Computed values

Calculations on H_i in low-density a-InGaZnO₄ (ρ = 4.75 g/cm³) with DD-PBE0 (remark: a learned potential made the glass; not checked against measurements; in r2SCAN it would probably ionise first at some sites; a larger cell would probably lower r2SCAN's barrier at some sites) yield a σ_sites of the minimum single-hop barrier for H moving from a metal to a hydroxyl, q = -1 of 0.37 eV.